First-principles data

At the r2SCAN level, a near-interface V_O–N defect in the o-Hf₀.₅Zr₀.₅O₂(100)/a-SiO₂ stack (0.7 Å from interface 1, on the orthorhombic Hf₀.₅Zr₀.₅O₂ side) (remark: one site in one model; the defect moves or rebonds away from this site; includes a wider rearrangement of the stack; the same calculation in HSE06 missed its lab check) shows a defect charge transition energy (+3/+1) above the valence band edge of orthorhombic Hf₀.₅Zr₀.₅O₂ of 1.59 eV.